DFT results

Compound, Case, Theory, Remark, Mean bond length ⟨r⟩ of the stretching bonds [Å], Cartesian interatomic force constant along the bond [eV/Å²], dHB(H···Cl) [Å]
α-quartz SiO2(0001) (9.7 geminal silanols nm⁻²), "band of the O-H stretch of weakly hydrogen-bonded OH bonded to Si (one mode per cell) at the reacting site after the step O-H* + HfCl4 → O-HfCl3* + HCl, 1.4 nm² cell", r2SCAN+rVV10, the product may have lower forms, 0.965, 47.8, 2.69